Calculated properties

Within r²SCAN, interstitial C at the metastable form of the coincidence interface of C54 TiSi2(001) with N-terminated TiN(111) (interfacial area of 1.38 nm² per solute, 7:19 surface-cell matching, rotated 4.2°, strains of -3.1% and -3.6% applied to TiN, a the shortest and c the longest lattice axis) (remark: this method missed its lab check; an idealized interface, with no sites tried inside the TiN; the clean interface may be only metastable; on the faces it's nearly two separate defects; the fracture surfaces are metastable; the host has moments that may be an artifact; the conductor would break within itself first) is found to have a change in Griffith work of interfacial separation per solute atom (Rice-Wang, negative if embrittling), solute on the TiSi2 fracture surface of -1.23 eV and an areal change in work of separation caused by the solute (negative if embrittling), solute on the TiSi2 fracture surface of -0.14 J/m2.
Mo (bcc) sigma-5 (210)[001] symmetric tilt boundary containing Fe (solute concentration at the boundary of 1 atom/0.89 nm²) was studied in PBEsol (remark: only its sign in r2SCAN was checked against measurements), where its Rice-Wang change in work of separation per solute atom, solute left in its as-cleaved position (negative if embrittling) equals 0.35 eV.